We ran r2SCAN+U on LiInMo$_3$O$_8$ [P3m1] and found that its static dielectric constant ε$_0$ is 13.4.